GFN1-xTB (tight binding) run on Pd8Te (I4/mmm), +2% axial strain in the [001] direction finished: energy relative to the unstrained cell = 0.780 meV/atom, uniaxial stress, positive in tension = 1.292 GPa
LDA (VWN) run on YNi2Al3 (P6/mmm) finished: density of states within about 0.2 eV of the Fermi level = 0.523 states/eV per atom